First-principles data

Crystal  Symmetry  Theory  Result
HfTaTe4  P2/m  r²SCAN+rVV10  states at Fermi level with spin-orbit coupling 0.45 per eV per atom
Ca2Ir2In  Immm  r2SCAN meta-GGA  states at Fermi level with spin-orbit coupling 0.49 per eV per atom
La2TlGe2  P4/mbm  r2SCAN meta-GGA  states at Fermi level with spin-orbit coupling 0.44 per eV per atom
BiSn2Te4  Fdd2  r²SCAN+rVV10  states at Fermi level with spin-orbit coupling 0.32 per eV per atom
Cu6Zn2Sn  C2/m  r2SCAN meta-GGA  states at Fermi level with spin-orbit coupling 0.25 per eV per atom
Ni2Sn  P63/mmc  r2SCAN meta-GGA  states at Fermi level with spin-orbit coupling 0.60 per eV per atom
ordered IrGa0.2Al0.8  P4/mmm  r2SCAN meta-GGA  states at Fermi level with spin-orbit coupling 0.20 per eV per atom
Hf3PN  Cmcm  r2SCAN meta-GGA  states at Fermi level with spin-orbit coupling 0.26 per eV per atom; cohesive energy with spin-orbit coupling 6.72 eV/atom
LaPuN2  R-3m  r2SCAN meta-GGA  states at Fermi level with spin-orbit coupling 0.37 per eV per atom
TaV2Se4S2  P3m1  r²SCAN+rVV10  states at Fermi level with spin-orbit coupling 0.25 per eV per atom
Sc2HfPd  P4/mmm  r2SCAN meta-GGA  states at Fermi level with spin-orbit coupling 0.85 per eV per atom
La2Rh3Au4  Fmmm  r2SCAN meta-GGA  states at Fermi level with spin-orbit coupling 0.59 per eV per atom